Within r2SCAN meta-GGA, an O atom (neighbours Ga at 1.83 Å (which has 4 O), Zn at 1.93 Å (3 O), Zn at 2.01 Å (4 O); 3.04 Å from the defect) at interstitial H (charge -1; as H on metal; nearest metals Zn at 1.7 Å, Zn at 1.7 Å, Ga at 2.8 Å, Zn at 3.4 Å and Ga at 3.5 Å) in a-InGaZnO4 (remark: not checked against measurements; a learned potential made the glass; usually not the lowest form at this charge; includes a lasting rearrangement of the glass; without the cell's charged background, about 0.2 eV higher per unit of positive charge; with the core hole its sign may differ) is found to have an initial-state oxygen 1s core-electron binding energy minus its mean value in the film without defects of -0.29 eV and an initial-state O 1s core-level binding energy shift relative to the same atom in the defect-free structure of -0.30 eV.